Simulation summary

- α-cristobalite SiO2(101) with 4.9 single silanols per nm², C atom (in C6H18SbSi2Zn; bonded to 3 H and Si; one of 6 alike) of the adsorbed product of the step O-ZnCl* + Sb(SiMe3)3 → O-Zn(Sb(SiMe3)2)* + SiMe3Cl (earlier: ZnCl2 binds at O-H and loses Cl as HCl), coverage 0.61 per nm²: r2SCAN on r2SCAN+rVV10 geometries (remark: the product may have lower forms; less sure, as electrons probably drifted into a level that the hole pulls down) Bader charge of C with the core hole (hole charge included) -1.37 e, gain in QTAIM electron population of the adsorbate due to the core hole (exaggerates the charge transfer) 0.08
- partially F-terminated AlN(0001) (three F to every four top Al atoms), C atom (bonded to H, N and C; C-N 1.35 Å, C-C 1.37 Å) of intact adsorbed pyridine, θ = 1.00 nm⁻²: r2SCAN on r2SCAN+rVV10 geometries (remark: the slab has an unscreened polarization field; a bond of the surface opens) net Bader charge of the carbon atom in the ground state 0.50 e, Bader charge of C with the core hole (hole charge included) -0.68 e, gain in QTAIM electron population of the adsorbate due to the core hole (exaggerates the charge transfer) 0.12